Calculated properties

* isolated neutral Ni–Lu diatomic system, b = 0 trajectory on the lowest electronic state found, as a function of relative translational energy: scalar-relativistic CCSD(T) (remark: not checked against measurements; less sure, as one determinant describes the pair poorly) minimum internuclear distance at a collision energy of 30 eV 1.272 Å, minimum internuclear distance at a collision energy of 100 eV 1.046 Å
* isolated neutral Sn–Cs diatomic system, b = 0 trajectory on the lowest electronic state found, as a function of relative translational energy: scalar-relativistic PBE0 (remark: not checked against measurements) minimum internuclear distance at a collision energy of 1000 eV 0.743 Å, minimum internuclear distance at a collision energy of 3000 eV 0.534 Å